1. Ru at the Σ9 symmetric tilt boundary with GB plane (114) and tilt axis [1-10] in bcc Mo, substituting on the most open Mo site, one solute atom per 0.84 nm²: DFT (r2SCAN) (remark: this method missed its lab check) segregation energy from a substitutional site in bulk Mo (negative if bound) -0.30 eV